Computed values

At the HSE06 on r2SCAN geometries level, a Zn atom (bonded to 4 O at 1.93 to 2.03 Å) in amorphous InGaZnO₄ (a-InGaZnO₄) (defect-free, melt-quenched sample 5) (remark: such values missed their lab check; a learned potential made the glass) shows a quadrupole coupling C_Q of ⁶⁷Zn of -21.8 MHz.